First-principles data

formula & space group & system & functional & remark & 295 K resistivity of a 5 nm-thick film [micro-ohm cm] & 295 K resistivity of a 10 nm-thick film [micro-ohm cm] & 295 K resistivity of a 20 nm-thick film [micro-ohm cm] \\
\hline
alpha-WB & I41/amd & (100) top surface, current in that plane and perpendicular to [010], single crystal with fully diffuse surfaces & r2SCAN + a Boltzmann size-effect model & not checked against measurements; its bulk resistivity comes from a calculation that missed its lab check & 33.5 & 26.2 & 22.3 \\